GaPdPtTi (F-43m, #216), at the lattice parameters of TiPdNiGa; HSE12s; calculated electronic band gap: 0.00 eV
AsGa₃InN₃ (Cm, #8), +3% biaxial strain in (010), no Poisson relaxation; r²SCAN; DOS near EF (about ±0.2 eV): 0.071 states/eV per atom; energy difference ΔE with respect to the unstrained lattice: 24.54 meV per atom; direction-averaged in-plane stress σip (positive for tension): 8.256 GPa
Br₆K₂LuRb (R3, #146); vdW-DF2; formation enthalpy: -2.11 eV per atom
ordered Si₀.₅Sn₀.₅ (P6₃mc, #186), -1.5% biaxial strain in (0001), no Poisson relaxation; DFT-LDA; energy difference ΔE with respect to the unstrained lattice: 6.514 meV per atom; direction-averaged in-plane stress σip (positive for tension): -2.769 GPa